Calculated properties

r2SCAN+rVV10 run on C28H20N4O10 (P-1, triclinic) finished: distance to the next valence band = 0.04 eV
DFT-r2SCAN run on Zn2MgSrF8 (Cmmm, orthorhombic) finished: distance to the next valence band = 0.00 eV